DFT results

According to GGA-PBEsol, the (110) facet of L21 YAu₂In (film 9.7 angstroms in thickness) has a surface energy of 1.10 J/m2.

According to GGA-PBEsol, the (100) surface of Y3Sn7 in Cmmm (6.5 Å film) (remark: doubtful: the cells may differ in a second way, such as a distortion that only some of them made, so their differences needn't come from the stated change) has a surface energy of 0.99 J/m2.

According to GGA-PBEsol, the (0001) surface of Nb3C2 in R-3c (7.5 Å film) has a surface energy of 3.57 J/m2.

At the r²SCAN level, the (11-20) facet of V₂O₃ in #148 (film 7.2 angstroms in thickness) (remark: doubtful) shows a surface energy of 1.40 J/m2.